Computed values

Crystal & Space group & Case & Method & Result \\
\hline
tetragonal SrGeN₂ & I4̄2d, #122 & neutral Sr-site vacancy, 32 atoms/cell & r²SCAN & mean outward shift of the defect site's first shell of neighbours 0.043 Å; largest shift of a host atom 0.397 Å \\
TaW7 & P-4m2 & Zr substituting for Ta, 1 in 4 & SevenNet-0 (machine-learned potential) & substitution energy 0.87 eV \\